Compound & Space group & System & Method & Remark & Result \\
\hline
Ru(0001)-(1×1)-H with H in all fcc hollows & - & C atom (in a molecule with no bond to the surface; bonded to H and 2 C; one of 5 alike) of intact adsorbed PhSH, adsorption density 0.99 nm⁻² & r2SCAN on r2SCAN+rVV10 geometries & a charge-transfer final state, so the main line may lie higher & final-state Bader charge of C, including the core-hole charge -1.25 e; adsorbate Bader electron gain in the core-hole state (overstates charge transfer) 0.51 \\
monoclinic hafnium(IV) oxide & P2_1/c & (C_O–Sc_Hf) defect complex, charge +3, on the O site with 3 Hf at 2.04 to 2.14 Å, atom: C with 2 O at 1.33 to 1.36 Å, 2 Hf at 2.34 to 2.62 Å and 1 Sc at 2.39 Å, part of the defect & r²SCAN & - & ground-state q_Bader(C) 1.02 e \\